{"compound": "palmierite-type Ba3Nb2O8", "system": "biaxially strained by -3% in the (10-10) plane, cell otherwise fixed", "method": "DFT-r2SCAN", "remark": "doubtful: two programs disagree under PBEsol", "minimum first-shell coordination distance d_min of Ba [Å]": 2.480}
{"compound": "BaAl2O4", "space_group": "C2", "method": "DFT-PBEsol", "remark": "doubtful", "minimum first-shell coordination distance d_min of Ba [Å]": 2.783}